Computed values

Q: What does r2SCAN give for Cu2NbO8SmSr2 (space group I4/mcm)?
A: The stiffness coefficient c11 is 306 GPa, the stiffness coefficient c12 is 105 GPa, the stiffness coefficient c13 is 76.8 GPa, the stiffness coefficient c33 is 207 GPa, the stiffness coefficient c44 is 59.9 GPa and the stiffness coefficient c66 is 106 GPa.

Task: estimate the r2SCAN result for AuInMgRh (space group P4mm).
Answer: reflectance trough wavelength 430 nm and dip reflectance 40 %

Task: estimate the HSE06 result for NiCmO3 (space group Pnma).
Answer: magnitude of the largest Cm magnetic moment within an atomic sphere 6.39 μB and magnitude of the largest Ni magnetic moment within atomic spheres 1.23 μB

Task: estimate the r2SCAN result for Ni3Sn2Sr (space group C2/m).
Answer: N(EF) with SOC 0.61 per eV per atom

Task: estimate the r2SCAN+U result for usovite-type Ba2CaCoF14V2.
Answer: formation energy per atom -3.57 eV atom⁻¹

Q: What does r2SCAN shifted to the HSE06 gap give for BaCdO2 (space group Pnma)?
A: The calculated absorption onset energy minus bandgap is 0.48 eV, the E_onset (direct absorption, α = 10/μm) is 3.69 eV, the linear absorption coefficient (direct transitions, 589 nm) is 0.00 per μm and the η_max of an ideal 0.5 μm thick solar cell (direct transitions only) is 6.8 %.

Q: What does r2SCAN+rVV10 give for CFNSSn (space group Pnma)?
A: The B/G is 2.14, the longitudinal sound velocity vL is 2.94 km/s, the speed of sound (transverse waves) is 1.58 km/s, the vm is 1.76 km/s, the characteristic Debye temperature Θ is 195 K and the κ_min is 0.47 W/m-K.

Task: estimate the r2SCAN result for In2IrY (space group Cmcm).
Answer: R at λ = 450 nm 51 %, R at λ = 550 nm 51 %, R at λ = 633 nm 51 % and R at λ = 650 nm 51 %

Task: estimate the r2SCAN+U result for CoO7P2 (space group P-1).
Answer: formation energy per atom -1.90 eV atom⁻¹

Q: What does r2SCAN+rVV10 give for Na2PaSe4Sn (space group P2/m)?
A: The V/N is 26.4 A^3/atom.

Task: estimate the r2SCAN result for AlPd5Pt2 (space group Pbam).
Answer: imaginary part of the interband dielectric function at 3 eV 11 and imaginary part of the interband dielectric function at 5 eV 4.6

Q: What does r2SCAN give for Ca2Pd5Sn (space group I4mm)?
A: The ħω_p (intraband, unscreened) is 2.48 eV, the minimum unscreened ħω_p over polarizations is 1.65 eV, the lowest plasmon energy is 11.08 eV, the plasmonic figure of merit −ε′/ε″ at 633 nm is 0.44, the absorptance averaged over the solar spectrum in the opaque limit is 42 % and the daylight transmittance of a 10 nm film is 31 %.

Q: What does r2SCAN give for NbRhCu (space group I4mm)?
A: The ⟨ε2^inter⟩ (800–2500 nm) is 28.

Task: estimate the r2SCAN result for EuO7Si2Zn2 (space group Cmcm).
Answer: Zn quadrupolar coupling constant CQ (absolute value) 4.58 MHz, position of the highest-frequency peak in the zinc NQR spectrum 1.36 MHz, Si-site Vzz 3.26 ×10²¹ V/m² and ηQ(Si) 0.43

Q: What does r2SCAN give for Fe6Ge6Tb (space group Cmcm)?
A: The mean Bader atomic volume of terbium is 15.3 Å³, the mean Bader atomic volume of iron is 11.8 Å³ and the mean Bader atomic volume of germanium is 16.6 Å³.

Q: What does r2SCAN+rVV10 give for PtC4O2N2H10Cl2 (space group P-1)?
A: The hole effective mass at 6 degrees from the crystallographic a direction is 1.9 m_e and the mh* (14° from b*) is 9.8 m_e.

Task: estimate the r2SCAN result for CuEuS2ScSe (space group Cmcm).
Answer: Se-site Vzz -4.97 ×10²¹ V/m², ηQ(Se) 0.16, S-site Vzz 3.23 ×10²¹ V/m², ηQ(S) 0.43, S quadrupolar coupling constant CQ (absolute value) 5.42 MHz and position of the highest-frequency peak in the sulfur NQR spectrum 2.79 MHz

Q: What does r2SCAN+rVV10 give for BiCs3Te6Tm2 (space group C2/m)?
A: The b-axis hole effective mass is 0.97 m_e, the hole effective mass at 3 degrees from the crystallographic a direction is 1.1 m_e and the hole effective mass mh* at 3° from the (001) normal is 6.5 m_e.

Q: What does r2SCAN give for Fe2Ni9Ti (space group P4/mmm)?
A: The spectral width of the indefinite-permittivity range is 0.00 eV and the ⟨ε2^inter⟩ (800–2500 nm) is 55.

Q: What does r2SCAN with spin–orbit coupling give for C12H15NOS (space group P-1)?
A: The VB spin splitting is 0.00 meV, the coefficient α of the SOC-induced valence-band spin splitting is 0.00 eV Å, the SOC-induced conduction-band spin splitting is 0.00 meV and the CB spin-splitting coefficient α is 0.00 eV Å.

Task: estimate the r2SCAN result for Co10ScZr (space group Pmmm).
Answer: per-atom electron population of the occupied Sc(3d) states 1.9, occupied Sc 3d band center relative to the Fermi level -2.39 eV, per-atom electron population of the occupied Zr(4d) states 3.1, occupied Zr 4d band center relative to the Fermi level -2.76 eV, per-atom electron population of the occupied Co(3d) states 7.8 and occupied Co 3d band center relative to the Fermi level -2.89 eV

Task: estimate the r2SCAN result for ZnRuTeO6 (space group P42nm).
Answer: average Zn Bader charge 1.45 e, average Ru Bader charge 1.96 e, average Te Bader charge 3.32 e and average O Bader charge -1.12 e

Task: estimate the r2SCAN result for HfPt2Si (space group Cmcm).
Answer: real part of the dielectric function at 633 nm 17 and ε″(633 nm) 17

Task: estimate the r2SCAN result for Ir2NbRh6 (space group C2/m).
Answer: imaginary part of the interband dielectric function at 0.5 eV 247, imaginary part of the interband dielectric function at 0.75 eV 133, imaginary part of the interband dielectric function at 1 eV 91, imaginary part of the interband dielectric function at 1.25 eV 67, imaginary part of the interband dielectric function at 1.5 eV 53 and imaginary part of the interband dielectric function at 2 eV 36

Task: estimate the r2SCAN result for BeFe2W (space group Fm-3m).
Answer: R at λ = 450 nm 51 %, R at λ = 550 nm 54 %, R at λ = 633 nm 55 % and R at λ = 650 nm 55 %

Task: estimate the r2SCAN+U result for F6HfV (space group Fm-3m).
Answer: average Hf Bader charge 2.93 e, average V Bader charge 1.69 e and average F Bader charge -0.77 e

Task: estimate the r2SCAN result for NiTi3 (space group Cmcm).
Answer: spectral width of the indefinite-permittivity range 0.00 eV and ⟨ε2^inter⟩ (800–2500 nm) 49

Q: What does r2SCAN+rVV10 shifted to the HSE06 gap give for C2H8NO6P (space group P21/c)?
A: The n(589 nm) at 44° from the a axis is 1.49, the refractive index along the b axis at 589 nm is 1.55 and the principal refractive index at 589 nm (axis inclined 24° to c) is 1.56.

Task: estimate the r2SCAN+U result for Ba4LiO12U3 (space group Im-3m).
Answer: electron effective mass 6.10 m_e

Q: What does r2SCAN give for K2NpO6Sc2 (space group C2/m)?
A: The absolute local spin moment on Np including SOC is 2.42 μB.

Task: estimate the r2SCAN result for BaRh2Ga (space group R-3m).
Answer: R at λ = 450 nm 42 %, R at λ = 550 nm 44 %, R at λ = 633 nm 47 % and R at λ = 650 nm 49 %

Q: What does r2SCAN give for MgS4Ti2 (space group C2/m)?
A: The bulk elastic modulus is 73 GPa.